{"formula": "niobium tungsten molybdenum carbide NbW₂MoC₄", "sg": "Cmm2", "xc": "mBEEF", "volume per atom [Å³ per atom]": 10.5}
{"formula": "SnZrCl6", "sg": "R-3", "xc": "GW (G₀W₀@r2SCAN)", "computed energy band gap [eV]": 3.97}
{"formula": "Zn₂Pd₂La₄BC", "sg": "I4/mmm", "case": "under uniaxial strain of -2.4% in the [100] direction", "xc": "DFT-HSE06", "volume per atom [Å³ per atom]": 23.2}
{"formula": "TiPd2Zn", "sg": "I4/mmm", "xc": "revTPSS", "formation energy from the elements [eV/atom]": -0.64}
{"formula": "Sr-Au-Zn-Ga compound SrAuZnGa", "sg": "R3m", "xc": "DFT-r2SCAN", "formation energy from the elements [eV/atom]": -0.49}
{"formula": "Hf2NiS4", "sg": "Cm", "xc": "DFT-PBEsol", "Θ_D (elastic) [K]": 320.9}
{"formula": "Y₂GeC", "sg": "R3̄m", "xc": "r2SCAN+SOC", "formation energy from the elements [eV/atom]": -0.63}
{"formula": "L21 AlCo₂Mn", "case": "under biaxial strain of +2.4% in the (111) plane, other dimensions fixed", "xc": "DFT-r2SCAN", "lowest zone-center optical phonon frequency (negative if imaginary) [1/cm]": 214.3}
{"formula": "InGeGaTe₃", "sg": "I4mm", "case": "under biaxial strain of +2% in the (100) plane, other dimensions fixed", "xc": "DFT-HSE06", "computed energy band gap [eV]": 0.00}
{"formula": "Zn-Mn-Sn compound ZnMnSn", "sg": "P4/nmm", "xc": "DFT-HSE06", "remark": "not the ground state", "bulk modulus [GPa]": 59}
{"formula": "indium aluminum antimonide InAl₃Sb₄", "sg": "I4̄2m", "xc": "DFT-r2SCAN", "formation energy from the elements [eV/atom]": -0.25}
{"formula": "Sn₂GeSSe₅", "sg": "P3m1", "xc": "DFT-r2SCAN", "remark": "doubtful: the gap is so narrow that the bands may be inverted", "conduction-band effective mass [m_e]": 0.43}
{"formula": "zirconium molybdenum tungsten silicide Zr₃MoW₂Si₃", "sg": "Amm2", "xc": "DFT-PBEsol", "remark": "without LO-TO splitting", "top zone-centre optical mode [1/cm]": 421}
{"formula": "lutetium orthoniobate", "sg": "C2/m", "xc": "DFT-PBEsol", "formation energy from the elements [eV/atom]": -3.13}
{"formula": "B₂PAs", "sg": "Pmc2₁", "xc": "MN12-SX", "computed energy band gap [eV]": 1.42}
{"formula": "AlGa₃NP₃", "sg": "Pmm2", "xc": "GW (G₀W₀@HSE06)", "computed energy band gap [eV]": 1.86}